| formula | symmetry | functional | formation energy [eV per atom] |
|---|---|---|---|
| calcium palladium arsenide Ca<sub>4</sub>Pd<sub>4</sub>As<sub>3</sub> | C2/c, #15 | r2SCAN meta-GGA | -1.0 |
| TiTaFe2Ir2Al2 | P-4m2 | r2SCAN meta-GGA | -0.7 |
| V-Cr-Fe compound V<sub>6</sub>Cr<sub>5</sub>Fe | Immm, #71 | r2SCAN meta-GGA | 0.0 |
| EuPS<sub>4</sub>Tl | Pnma, #62 | r2SCAN+rVV10 | -1.1 |
| Cu<sub>2</sub>HO<sub>5</sub>V | P2<sub>1</sub>2<sub>1</sub>2<sub>1</sub>, #19 | r2SCAN meta-GGA | -1.5 |
| Ti10CrSb5 | I422 | r2SCAN meta-GGA | -0.5 |
| calcium lanthanum antimonide Ca<sub>2</sub>La<sub>3</sub>Sb<sub>3</sub> | P6<sub>3</sub>/mcm, #193 | r2SCAN+rVV10 | -1.1 |
| As<sub>2</sub>Te<sub>5</sub> | C2/m, #12 | r2SCAN+rVV10 | 0.0 |
| Pd-Ag-Zn compound PdAg<sub>4</sub>Zn<sub>5</sub> | P4/mmm, #123 | r2SCAN meta-GGA | -0.1 |
| GeOYb<sub>3</sub> | Pnma, #62 | r2SCAN meta-GGA | -1.7 |
| rubidium thallium antimonide Rb<sub>3</sub>TlSb<sub>2</sub> | Ibam, #72 | r2SCAN+rVV10 | -0.5 |
| actinium cadmium phosphide AcCd<sub>3</sub>P<sub>3</sub> | P6<sub>3</sub>/mmc, #194 | r2SCAN+rVV10 | -0.6 |
| La6As2PTe3 | C2/m | r2SCAN+rVV10 | -1.9 |
| Nb-Mn-Pt compound NbMn<sub>2</sub>Pt<sub>9</sub> | P4/mmm, #123 | r2SCAN meta-GGA | -0.6 |
| La-Pt-In-Al compound La<sub>2</sub>Pt<sub>4</sub>InAl<sub>3</sub> | P-4m2, #115 | r2SCAN meta-GGA | -1.1 |
| FeB-type CuLa | - | r2SCAN meta-GGA | -0.2 |